Calculated properties

The band of the antisymmetric Si-O stretch of O bonded to C and Si (mixed with the O-C stretch of CH3 bonded to O; one mode per cell) at the reacting site after the step O-H* + SiPh(OMe)3 → O-SiPh(OMe)2* + MeOH on α-cristobalite SiO2(101) with 4.9 single silanols per nm² (1.6 nm² cell) was studied in rev-vdW-DF2 (remark: such values missed their lab check in r2SCAN+rVV10; the product may have lower forms), where its harmonic wavenumber equals 778 cm-1.